{"formula": "Bi3TeS2", "sg": "P-3m1", "xc": "r²SCAN+rVV10", "volume-normalized absorption cross section of a small nanosphere in water (400–700 nm) [μm²/μm³]": 5.6, "volume-normalized absorption cross section of a small nanosphere in water (700–1350 nm) [μm²/μm³]": 1.8}
{"formula": "Pd3Pt2Ag3", "sg": "Immm", "xc": "r2SCAN", "mean atoms-in-molecules (AIM) basin volume for Pd [Å^3]": 15.7, "mean atoms-in-molecules (AIM) basin volume for Pt [Å^3]": 17.2, "mean atoms-in-molecules (AIM) basin volume for Ag [Å^3]": 14.9}
{"formula": "Ce3PuO8", "sg": "Cmmm", "xc": "r²SCAN+U", "E_f [eV atom⁻¹]": -3.73}
{"formula": "La4RhPtAu2", "sg": "P2/m", "xc": "r2SCAN", "compression modulus [GPa]": 66}
{"formula": "La6Rh20P13", "sg": "P-3", "xc": "r2SCAN", "P 3p orbital occupancy per atom": 3.4, "occupied P 3p band center relative to the Fermi level [eV]": -5.09}
{"formula": "DyMnGe", "sg": "Pnma", "xc": "r2SCAN", "net moment of the non-4f electrons [μB per formula unit]": 0.00}
{"formula": "AuBi", "sg": "Cmcm", "xc": "r2SCAN", "CIELAB lightness L*": 85, "CIELAB red-green coordinate a*": 1, "b*": 3, "CIELAB chroma": 3}
{"formula": "CaCoO3", "sg": "P21/m", "xc": "r²SCAN+U", "Co NQCC (absolute value) [MHz]": 134, "highest Co NQR frequency [MHz]": 28.6}
{"formula": "NbAuZn", "sg": "I4mm", "xc": "r2SCAN", "Au–Zn nearest-neighbor distance [Å]": 2.73, "Nb–Zn nearest-neighbor distance [Å]": 2.78}
{"formula": "Na3CeU2N6", "sg": "C2/m", "xc": "r2SCAN", "E_f [eV atom⁻¹]": -1.23}
{"formula": "BaZnGa2", "sg": "R-3m", "xc": "r2SCAN", "DOS at E_F [per eV per atom]": 0.46}
{"formula": "CaNiPt3O8", "sg": "R-3m", "xc": "r²SCAN+U", "compression modulus [GPa]": 85}